beta-SiC, gallium-on-carbon substitution, N_defect = 1e20 cm^-3, charge state -1, free-carrier scattering omitted / HSE06 (partly with r2SCAN force constants) + T-matrix and Boltzmann transport (remark: the same calculation in r2SCAN missed its lab check on dopants that give free carriers; the defect's scattering is probably a little low) / average phonon-defect scattering rate at 2 THz 0.54 ns⁻¹ / average phonon-defect scattering rate at 3 THz 4.7 ns⁻¹ / average phonon-defect scattering rate at 4 THz 52 ns⁻¹ / average phonon-defect scattering rate at 6 THz 150 ns⁻¹ / average phonon-defect scattering rate at 8 THz 140 ns⁻¹ / average phonon-defect scattering rate at 12 THz 120 ns⁻¹
monoclinic Ga2O3, zirconium-on-gallium substitution, octahedral Ga site, +1 charge state, free-carrier scattering neglected, defect concentration 1×10²⁰ cm⁻³ / r2SCAN + T-matrix and Boltzmann transport (remark: this method missed its lab check on dopants that give free carriers; the defect's scattering is probably a little low; the longest shear waves are probably too slow) / average phonon-defect scattering rate at 1 THz 0.16 ns⁻¹